DFT results

transition-state theory on HSE06-D3(BJ)//r²SCAN+rVV10 (no better than guessing on published processes) gives the initial uptake of tetrakis(dimethylamido)molybdenum with no inhibitor on Cu2O(100) (native Cu oxide model, 5.6 bridging OH/nm²) vs. a-SiO2 (4.1 OH/nm²) (precursor at 10 Pa) (remark: r2SCAN+rVV10 missed its lab check on sticking probabilities; first steps on ideal surfaces, not a film's selectivity; one patch of a glass that a learned potential made; the slab has a lower form; this approach missed its lab check on selectivity; uptake on SiO2 may be too high) a lg of the uptake rate on surface-oxidised Cu relative to that on SiO2, at 150 °C of -0.2, a lg of the uptake rate on surface-oxidised Cu relative to that on SiO2, at 250 °C of -1.3 and a lg of the uptake rate on surface-oxidised Cu relative to that on SiO2, at 350 °C of -2.3.